When interstitial Zr (Zr_i) diffusion in α-quartz germanium oxide [P3121, #152] (path: the lowest for long-range travel along one line, charge +2) is calculated with DFT-r2SCAN (remark: not checked against measurements), the diffusion barrier at -1.5% volume change under isotropic (hydrostatic) strain is 2.154 eV, the diffusion barrier at +1.5% volume change under isotropic (hydrostatic) strain is 2.158 eV, the hopping barrier for (001) biaxial strain of -2% is 2.033 eV, the hopping barrier for (001) biaxial strain of +2% is 2.218 eV, the activation energy for migration in the most favorable orientation, uniaxially stressed along [100] to -1% strain is 2.142 eV and the activation energy for migration in the most favorable orientation, uniaxially stressed along [100] to +1% strain is 2.189 eV.
We ran optB88-vdW//rev-vdW-DF2 on the reaction Co(acac)3* → Co(acac)2* + acac* on Co(0001) (acac: acetylacetonate) (remark: the same calculation in rev-vdW-DF2 missed its lab check; close to its periodic image, so may depend on the cell's size; it probably has a faster way to split; no saddle, and the path may rise further) and found that its Ea along the proposed path (from the adsorbed reactant) is 0.27 eV and its barrier along the proposed path, relative to the gas-phase reactant is -2.28 eV.
We ran optB88-vdW on rev-vdW-DF2 geometries on an ordered monolayer of the carboxylic acid C7HF5O2 (R-COOH → RCOO* + ½ H2, R = pentafluorophenyl) on pristine (111) facet of Al (4.15 molecules per nm², 2 per cell) (remark: this kind of calculation missed its lab check; such changes were mostly too negative; noisy by about 0.05 eV; a thicker slab binds a little more weakly) and found that its ΔΦ is 0.32 eV.
When the band of the C-C stretch of CH3 bonded to C (the lower in wavenumber of 2 such; 2 modes per cell) at the reacting site after the step O-SiMe3* + [AlMe2(OiPr)]2 → O-Al2Me3(OiPr)2* + SiMe4 (earlier: SiMe3(NMe2) binds at O-H and loses NMe2 as HNMe2) on (101) surface of α-cristobalite SiO2 with 4.9 Q³ silanols/nm² (1.6 nm² cell) is calculated with DFT-PBEsol (remark: such values missed their lab check in r2SCAN+rVV10; the product may have lower forms), the harmonic band position averaged over modes with intensities as weights is 839 1/cm.
When the second intermediate in the aqueous cleavage of the Si-N bond of Si(NH2)2F-NHSiH3 (a cluster model of silicon nitride) by HF2⁻ with NH4⁺ (3 further explicit waters, etchant at 1 mol/L, its parts already together, associative path; at this point: adduct) is calculated with B3LYP-D4/C-PCM, the length of the Si–N bond to the leaving group is 1.703 angstrom.
We ran HSE06-D3(BJ)//r²SCAN+rVV10 on the ligand transfer O* + CH3COCl → O-CO(CH3)* + Cl*, which hands Cl to a top Mg atom (originally bonded to 5 O) on MgO (100) surface, no adsorbates (1.41 nm² cell) (remark: not checked against measurements) and found that its activation energy from the adsorbed state is 0.20 eV, its ΔETS (relative to the separated reactants) is -0.43 eV, its reverse activation energy is 1.20 eV and its overall energy barrier (largest energy rise from any state to any later state) is 0.20 eV.
When Ir(Me-amd)(CO)2 adsorbed on Ir(111) precovered with 7.4 O per nm² (1.61 nm² cell, Me-amd: N,N'-dimethylacetamidinate) is calculated with rev-vdW-DF2 (remark: this method missed its lab check on clean surfaces), the E_ads (negative if bound) is -2.26 eV and the shift in adsorption energy vs. the clean surface (positive if weaker) is 1.12 eV.
We ran r²SCAN+rVV10 on the reaction La-O + H2O → La-OH + H-O of one molecule with one La-O bond in amorphous-phase La2Hf2O7 (at one 2.5 Å bond picked for a low product, with the attacked La bonded to 7 O, and the leaving O to 2 Hf and 1 La at angles of 105° and 108° to the bond, in the product) (remark: a learned potential made the glass; other bonds change too; the attacked bond doesn't fully break) and found that its atoms-in-molecules (AIM) charge on the La undergoing attack is 2.17 e, its QTAIM charge of the leaving O atom is -1.40 e, its Bader effective charge of the O atom originating from the molecule is -1.37 e and its Bader charge q(H) of the transferred atom is 0.65 e.